Formula; Symmetry; Method; Remark; Computed band gap by G0W0, before the exciton [eV]
β-TiAl2O5; -; G0W0 from r2SCAN, before the exciton; -; 5.73
tetragonal GeO2; -; G0W0 from r2SCAN, before the exciton; -; 4.30
orthorhombic Nd2Ce2O7; Cmcm; G0W0 from r2SCAN, before the exciton; 4f levels left out; 3.79
cotunnite HfO2; -; G0W0 from r2SCAN, before the exciton; -; 5.36